Simulation summary

Calculations on MgZnO2:Nb (Pmc2₁, No. 26) with Nb substituting for 3.12% of the Mg (6.6×10²⁰ cm⁻³) (ordered alloy supercell, periodic charge-neutral doping, pristine r2SCAN lattice constants, SOC not included) with LAK on r²SCAN geometries (remark: not checked against measurements) yield an electron–dopant coupling strength (RMS matrix element × cell volume, Δk = 0.56 Å⁻¹, 0.78 eV from the CB edge) of 63 eV Å³.
With LAK on r²SCAN geometries, we obtain for In2O3 (Ia-3) doped with lutetium to 4.8×10²⁰ cm⁻³ (1.56% of the indium sites) (periodically repeated neutral dopants, site with 6 O neighbors and point symmetry 2, r2SCAN lattice constants of the pristine host, no SOC) (remark: not checked against measurements; another form is close in energy, and other methods may prefer it) an electron–dopant coupling strength (RMS matrix element × cell volume, Δk = 0.54 Å⁻¹, 0.99 eV from the CB edge) of 52 eV Å³.
With LAK on r²SCAN geometries, we obtain for Zn2SnO4 (P4122) with Cl on 1.56% of the O sites (7.7×10²⁰ cm⁻³) (periodic array of neutral dopants, site beside 3 Zn and 1 Sn, at the undoped r2SCAN lattice, no spin-orbit coupling) (remark: not checked against measurements) an electron–dopant coupling strength (RMS matrix element × cell volume, Δk = 0.63 Å⁻¹, 1.11 eV from the CB edge) of 23 eV Å³.
With TASK on r²SCAN geometries, we obtain for ZnO (P63mc) with V on 2.78% of the Zn sites (1.2×10²¹ cm⁻³) (periodic array of neutral dopants, at the undoped r2SCAN lattice, no spin-orbit coupling) (remark: not checked against measurements) an electron–dopant coupling strength (RMS matrix element × cell volume, Δk = 0.60 Å⁻¹, 1.05 eV from the CB edge) of 30 eV Å³.
With TASK on r²SCAN geometries, we obtain for Ti_Ga-doped α-Ga2O3 (R-3c) at 6.25% Ga-site occupancy (2.6×10^21 cm^-3) (periodic array of neutral dopants, undoped r2SCAN lattice, site symmetry 1, no SOC) (remark: not checked against measurements; another form is close in energy, and other methods may prefer it) an electron–dopant coupling strength (RMS matrix element × cell volume, Δk = 0.86 Å⁻¹, 1.91 eV from the CB edge) of 26 eV Å³.
Calculations on α-Ga2O3 (R-3c) with Ti on 1.56% of the Ga sites (6.5×10²⁰ cm⁻³) (periodic array of neutral dopants, at the undoped r2SCAN lattice, site symmetry 1, no spin-orbit coupling) with LAK on r²SCAN geometries (remark: not checked against measurements; another form is close in energy, and other methods may prefer it) yield an electron–dopant coupling strength (RMS matrix element × cell volume, Δk = 0.59 Å⁻¹, 1.04 eV from the CB edge) of 44 eV Å³.
With TASK on r²SCAN geometries, we obtain for R3m InGaZnO4 with 11.1% of the Zn atoms replaced by Sb (1.4×10²¹ cm⁻³) (crystalline, separate Ga and Zn layers, periodic dopants (q = 0, site sym. m), undoped r2SCAN cell, w/o SOC) (remark: not checked against measurements; another form is close in energy, and other methods may prefer it) an electron–dopant coupling strength (RMS matrix element × cell volume, Δk = 0.73 Å⁻¹, 1.51 eV from the CB edge) of 150 eV Å³.
Calculations on Zn2SnO4 (P4122) with 6.25% of the Zn sites occupied by In (1.5×10²¹ cm⁻³) (periodically repeated neutral dopants, site with 6 O neighbors and point symmetry 2, r2SCAN lattice constants of the pristine host, no SOC) with HSE06 on r²SCAN geometries (remark: not checked against measurements; another form is close in energy, and other methods may prefer it) yield an electron–dopant coupling strength (RMS matrix element × cell volume, Δk = 0.81 Å⁻¹, 1.69 eV from the CB edge) of 43 eV Å³.
With HSE06 on r²SCAN geometries, we obtain for α-Ga2O3 (R-3c) with Al on 6.25% of the Ga sites (2.6×10²¹ cm⁻³) (periodic array of neutral dopants, at the undoped r2SCAN lattice, no spin-orbit coupling) (remark: not checked against measurements) an electron–dopant coupling strength (RMS matrix element × cell volume, Δk = 0.86 Å⁻¹, 1.91 eV from the CB edge) of 26 eV Å³.
With r2SCAN, we obtain for GaAs (F-43m) with Hf on 6.25% of the Ga sites (1.4×10²¹ cm⁻³) (periodic array of neutral dopants, at the undoped r2SCAN lattice, no spin-orbit coupling) (remark: not checked against measurements) an electron–dopant coupling strength (RMS matrix element × cell volume, Δk = 1.11 Å⁻¹, 0.41 eV from the CB edge) of 70 eV Å³.
With LAK on r²SCAN geometries, we obtain for Ge-doped BAs (F-43m, 3.12% of B sites substituted, 1.1×10²¹ cm⁻³) (periodic dopants in charge state q = 0, undoped lattice parameters from r2SCAN, w/o SOC) (remark: not checked against measurements) an electron–dopant coupling strength (RMS matrix element × cell volume, Δk = 0.66 Å⁻¹, 0.01 eV from the CB edge) of 11 eV Å³.